Computed values

According to r2SCAN+rVV10, a free-standing (100) slab of antipolar orthorhombic (Pbca) HfO2 with 4 cation layers (orientation given in the axes of a 10.0 × 5.2 × 5.0 Å cell, both faces clean) (remark: not checked against measurements; it may have no barrier to the lower form; only metastable) has a surface stress along the 5.04 Å cell edge (tensile positive) of -2.35 N/m, a surface stress f⊥ (perpendicular to the 5.04 Å cell edge, positive for tension) of 0.78 N/m and a magnitude of the surface shear stress along the 5.04 Å cell edge of 0.00 N/m. According to r2SCAN+rVV10, a substrate-free Hf0.5Zr0.5O2 film with a thickness of 6 cation layers, cut parallel to the (001) plane of the polar Pca21 crystal (polar axis c, Hf and Zr in alternate planes, with 1 × (O replaced by N on the positive face and H⁺ added on the negative face) per 26 Å² cell) (remark: not checked against measurements) has a surface stress along the 5.04 Å cell edge (tensile positive) of 1.59 N/m, a surface stress f⊥ (perpendicular to the 5.04 Å cell edge, positive for tension) of 1.97 N/m and a magnitude of the surface shear stress along the 5.04 Å cell edge of 2.40 N/m.